- Ti$_{3}$Bi (C2), V$_{Bi}^{0}$, 32 atoms per supercell: r2SCAN electronic density of states near the Fermi level (within about 0.4 eV) 1.028 states/eV per atom
- Pt$_{2}$Al$_{3}$ (P-3m1), Ti$_{Pt}$, sublattice concentration 1/18: HSE06 electronic density of states near the Fermi level (within about 0.4 eV) 0.228 states/eV per atom